| Formula | Symmetry | Case | Theory | Remark | Result |
|---|---|---|---|---|---|
| cubic elpasolite cesium sodium yttrium fluoride | - | - | r²SCAN | doubtful | hole mass (harmonic mean over directions) 8.778 m_e |
| CdInAlSe4 | - | atomically thin sheet, keeping the CdInAlS4 lattice | TPSS | - | hole mass (harmonic mean over directions) 0.460 m_e |
| h-boron nitride | P6_3/mmc, #194 | 1.5 GPa | r²SCAN | doubtful | hole mass (harmonic mean over directions) 0.965 m_e |
| Se3MoO12 | P4, #75 | - | r²SCAN | doubtful: the gap is so narrow that the bands may be inverted | hole mass (harmonic mean over directions) 1.197 m_e |
| RbSrBr2I | P4/mmm, #123 | - | GGA-PBEsol | - | hole mass (harmonic mean over directions) 1.559 m_e |
| CdZrCSe | P3m1 | - | GGA-PBE | doubtful | hole mass (harmonic mean over directions) 0.801 m_e |
| Y2HfGeO7 | Cm | at 10 GPa | GGA-PBE | - | hole mass (harmonic mean over directions) 6.098 m_e |
| sodium scandium tetrafluoride | R-3m, #166 | - | rev-vdW-DF2 | doubtful | hole mass (harmonic mean over directions) 2.623 m_e |
| CdMg3O4 | P3m1, #156 | - | PBEsol+D3 | - | hole mass (harmonic mean over directions) 1.129 m_e |
| La2Zr2O7 | Fd-3m | -2.4% uniaxial strain along [001], other dimensions held | SCAN | - | hole mass (harmonic mean over directions) 0.830 m_e |
| corundum-type In2O3 | R-3c | -1.6% biaxial strain in the (0001) plane | PBE+D3 | doubtful | hole mass (harmonic mean over directions) 1.370 m_e |
| LaYAl2O6 | I-42m, #121 | -3.6% strain along the [100] axis, no transverse cell relaxation | GGA-PBEsol | - | hole mass (harmonic mean over directions) 0.954 m_e; energy relative to the unstrained cell 17.04 meV/atom; uniaxial stress, positive in tension -15.02 GPa |